First-principles data

Compound & Space group & Method & Remark & Result \\
\hline
K2CoO3 & Cmce & HSE06 & - & calculated Eg^dir 3.15 eV; calculated density 2.97 g cm⁻³ \\
NiSnSb2S6 & P2_1/c & r²SCAN+rVV10 & - & calculated Eg^dir 0.97 eV \\
Be3Zn3P4 & P-43m & HSE06 & - & calculated Eg^dir 0.42 eV \\
AuGaZrO4 & P-1 & r²SCAN & - & calculated Eg^dir 0.89 eV \\
Dy2MoO5 & P4/m & HSE06 & 4f levels left out & calculated Eg^dir 1.52 eV \\
Co2O3 & C2/m & HSE06 & - & calculated Eg^dir 2.76 eV \\
La2S5 & P4_2/mnm & r²SCAN+rVV10 & - & calculated Eg^dir 1.75 eV \\
Be5BO5N & P3m1 & HSE06 & - & calculated Eg^dir 8.67 eV \\